Calculated properties

Compound, Space group, Functional, Result
ScRu5Ga4, P4/mmm, r²SCAN, "normalized volume derivative of the magnetic moment, (V/M)(dM/dV) 24.1; hydrostatic bulk modulus 202 GPa"
GaZn2AuBa, "Imm2, orthorhombic", r²SCAN, formation energy per atom -0.42 eV atom⁻¹
MgRh2Sb, P4/mmm, r²SCAN, free-carrier plasma frequency 5.92 eV; Fermi velocity vF (rms) 8.58 ×10⁵ m/s; product of resistivity and mean free path 12.8 ×10⁻¹⁶ Ω m²; minimum plasma frequency 4.78 eV; Drude plasma energy (maximum over directions) 7.71 eV; product of resistivity and electron mean free path along the most favourable axis 7.57 ×10⁻¹⁶ Ω m²
PtPdY2, "P4/mmm, tetragonal", r²SCAN, Y–Pd nearest-neighbor distance 3.02 Å; Y–Pt nearest-neighbor distance 3.02 Å
V2WS6, C2/m, r2SCAN+rVV10, electric field gradient (EFG) Vzz at vanadium nuclei -4.42 ×10²¹ V/m²; EFG asymmetry parameter η at the V site 0.26; V quadrupolar coupling constant CQ (absolute value) 5.56 MHz; maximum vanadium nuclear quadrupole resonance (NQR) frequency 1.18 MHz; electric field gradient (EFG) Vzz at tungsten nuclei -22.3 ×10²¹ V/m²; EFG asymmetry parameter η at the W site 0.36
AlCu3Ca2, "P6_3/mmc, hexagonal", r²SCAN, interband imaginary permittivity ε″ at 3 eV 6.5; interband imaginary permittivity ε″ at 5 eV 4.5
Tl3ICl2, "Immm, orthorhombic", HSE06, calculated band-gap energy 2.57 eV
CrMnGaC, P63mc, r²SCAN, absorption cross section per unit volume of a small sphere in water from 400 to 700 nm 13 μm²/μm³; absorption cross section per unit volume of a small sphere in water from 700 to 1350 nm 4.2 μm²/μm³
Tl2AsF5, "Cmcm, orthorhombic", HSE06, calculated band-gap energy 4.71 eV
V3AuN, Pm-3m, r²SCAN, CIE L* 80; a* coordinate in CIELAB color space -3; color parameter b* 6; C*ab 7
NiAuO2, P63/mmc, r2SCAN+U, "real relative permittivity (n² − k²) at 633 nm 0.96; optical dielectric constant (imaginary part, 633 nm) 3.5"
TiLiI4, "P2/m, monoclinic", r2SCAN+U+rVV10, formation energy per atom -1.08 eV atom⁻¹
KRhPaS3, Cmcm, r²SCAN, average Bader volume of K 20.7 Å^3; average Bader volume of Rh 18.4 Å^3; average Bader volume of Pa 18.4 Å^3; average Bader volume of S 27.1 Å^3
Pt9CuGa2, P4/mmm, r²SCAN, bare Drude plasma energy 4.86 eV; lowest principal unscreened plasma frequency 4.29 eV; lowest plasmon frequency 21.44 eV; total solar absorptance of an opaque surface 35 %; VLT (10 nm film) 13 %; hyperbolic bandwidth 0.00 eV
Zn4ScBa3, "P4/mmm, tetragonal", r²SCAN, reflectivity (450 nm) 51 %; reflectivity (550 nm) 56 %; reflectivity (633 nm) 53 %; reflectivity (650 nm) 55 %
LaCu6Zn6, Immm, r²SCAN, reflectivity (450 nm) 61 %; reflectivity (550 nm) 67 %; reflectivity (633 nm) 71 %; reflectivity (650 nm) 71 %